Simulation summary

We ran HSE06 ΔSCF on r2SCAN+rVV10 geometries on a surface O atom (bonded to 3 Zn, and to In of the adsorbate; level with the adsorbate-free surface's top heavy atom) beside the adsorbed product of the step O-H* + InMe2(dmp) → O-InMe(dmp)* + CH4 (dmp = 3-dimethylaminopropyl) on hydroxylated wurtzite ZnO(0001), with 5.6 bridging OH per nm² (coverage 0.92 per nm²) (remark: its lab check passed, but had no case like this; the slab has an unscreened polarization field; the slab's own field lowers the top's lines by roughly 0.2 eV against the substrate's; the product may have lower forms) and found that its O 1s binding energy (referenced to the vacuum level of the adsorbate-free surface, calibrated to one measured line) is 532.27 eV and its ΔBE(O 1s) vs. the substrate peak is -0.85 eV.
When an O atom (in HO2; bonded to O, and to C of the surface) of reacted O2 (turned into HO2 (with H from the slab, on C)) on α-cristobalite SiO2(101) with 4.9 OCH3 per nm² (coverage 0.61 per nm²) is calculated with r2SCAN ΔSCF on r2SCAN+rVV10 geometries (remark: its lab check passed, but had no case like this; other products may be lower; less sure, as electrons probably drifted into a level that the hole pulls down), the O 1s binding energy (referenced to the vacuum level of the adsorbate-free surface, calibrated to one measured line) is 538.76 eV, the ΔBE(O 1s) vs. the substrate peak is 1.91 eV and the final-state (screening) contribution to the O 1s binding energy shift from the substrate line is 0.14 eV.
We ran PBEsol ΔSCF on r2SCAN+rVV10 geometries on a surface O atom (bonded to 2 Hf, and to Si of the adsorbate; accepting an H bond from O; 0.2 Å below the adsorbate-free surface's top heavy atom) beside intact adsorbed SiF4 on OH-terminated m-HfO2(001) (7.6 bridging OH nm⁻²) (coverage 0.95 per nm²) (remark: its lab check passed, but had no case like this) and found that its O 1s binding energy (referenced to the vacuum level of the adsorbate-free surface, calibrated to one measured line) is 536.50 eV and its ΔBE(O 1s) vs. the substrate peak is 1.09 eV.
We ran HSE06 ΔSCF on r2SCAN+rVV10 geometries on a surface O atom (bonded to H and Al, and to W of the adsorbate; donating 2 H bonds to O; 0.7 Å above the adsorbate-free surface's top heavy atom) beside intact adsorbed WOCl4 on hydroxyl-covered (0001) face of alpha-Al2O3 bearing 15.3 bridged OH groups per square nanometre (coverage 0.73 per nm²) (remark: its lab check passed, but had no case like this; a bond of the surface opens) and found that its O 1s binding energy (referenced to the vacuum level of the adsorbate-free surface, calibrated to one measured line) is 536.21 eV and its ΔBE(O 1s) vs. the substrate peak is 2.05 eV.
We ran PBEsol ΔSCF on r2SCAN+rVV10 geometries on a surface O atom (bonded to H and Zr, and to Ga of the adsorbate; level with the adsorbate-free surface's top heavy atom; one of 2 alike) beside the adsorbed product of the step O-H* + GaMe3 → O-GaMe2* + CH4 on hydroxylated monoclinic ZrO2(-111), with 2.3 terminal OH, 2.3 bridging OH and 2.3 H2O per nm² (coverage 0.75 per nm²) (remark: its lab check passed, but had no case like this; the product may have lower forms) and found that its O 1s binding energy (referenced to the vacuum level of the adsorbate-free surface, calibrated to one measured line) is 536.26 eV and its ΔBE(O 1s) vs. the substrate peak is 1.61 eV.
We ran r2SCAN ΔSCF on r2SCAN+rVV10 geometries on a surface O atom (bonded to 2 La, and to Ta of the adsorbate; 0.1 Å below the adsorbate-free surface's top heavy atom) beside the adsorbed product of the step O-H* + Ta(NtBu)(NEt2)3 → O-Ta(NtBu)(NEt2)2* + HNEt2 on hydroxylated hexagonal La2O3(0001) with a surface OH concentration of 10.0 × 10¹⁴ cm⁻² (coverage 0.83 per nm²) (remark: its lab check passed, but had no case like this; one of several forms of this termination; the surface is metastable, as it has a lower form; the product may have lower forms; a little less sure, as it converged slowly) and found that its O 1s binding energy (referenced to the vacuum level of the adsorbate-free surface, calibrated to one measured line) is 532.77 eV.
When an O atom (in O4Ru; bonded to Ru, and to Si of the surface; O-Ru 2.04 Å, O-surface Si 1.60 Å; one of 2 alike) of reacted RuO4 (inserted into a surface Si-Si bond) on bare Si(100), with buckled dimers (p(2×2)) (coverage 0.85 per nm²) is calculated with HSE06 ΔSCF on r2SCAN+rVV10 geometries (remark: its lab check passed, but had no case like this; other products may be lower), the O 1s binding energy (referenced to the vacuum level of the adsorbate-free surface, calibrated to one measured line) is 534.76 eV.